First-principles data

C₁₀H₄Br₂N₄S₄ (P2₁/c, No. 14), at 2 GPa by HSE06+D3(BJ) → computed band gap E_g 1.90 eV
Fe₇Co₂ (P-3m1, No. 164) by LDA → average DOS within approximately ±0.2 eV of the Fermi level 0.766 states/eV per atom, spin polarisation near the Fermi level 15.92 %, max. atomic spin moment m_s 2.464 μ_B
Ir₂Ni (P-3m1, No. 164) by r2SCAN+rVV10 → volume per atom 13.0 Å³/atom
ReIr₃ (P6₃/mmc, No. 194) by r2SCAN → K_0 391 GPa
P₃Cl₁₄Br (I4/m, No. 87), -3% uniaxial strain along [110] by PBEsol → volume per atom 25.8 Å³/atom
Sr₈AuN₄ (R-3m, No. 166) by r2SCAN → volume per atom 28.6 Å³/atom
Co₃Ru₄Cu₅ (P3m1, No. 156) by PBEsol → formation energy per atom 0.17 eV atom⁻¹
K₂MnCl₄Br₂ (I4/mmm, No. 139), -1.2% uniaxial strain along [001] by WC → magnetic moment 0.33 Bohr magnetons per atom
high-temperature BaSiO₃ by r2SCAN → median photon energy hν for optical transitions 11.95 eV
LaCuS₃ (R-3c, No. 167) by r2SCAN → volume per atom 19.6 Å³/atom
Ga2TeS (P-3m1), +1.6% uniaxial strain along [1-100], other dimensions held by BEEF-vdW → computed band gap E_g 0.00 eV
Sr₃NiN₂O (P4/mmm, No. 123) by SevenNet-l3i5 (machine-learned potential) (remark: not the ground state) → K_0 71 GPa
RhCu2Al4 (C2/m) by r2SCAN+rVV10 → average DOS within approximately ±0.2 eV of the Fermi level 0.322 states/eV per atom
Ca3GeO5 (P-43m), -1.5% biaxial strain in the (001) plane, other dimensions held by vdW-DF2 (remark: doubtful) → orientationally averaged effective hole mass (harmonic average) 2.103 m₀
Sr₂MgCl₆ (C2/m, No. 12) by r2SCAN → optical absorption threshold at 10 per micron 6.462 eV, spectral reflectance at 589 nm 8.107 %, refractive index at 589 nm 1.796, optical extinction coefficient at a wavelength of 589 nm 0.000, refractive index at 193 nm 2.301, optical extinction coefficient at a wavelength of 193 nm 0.137
PbTa7O9 (P4/mmm) by OFR2 → formation energy per atom -2.11 eV atom⁻¹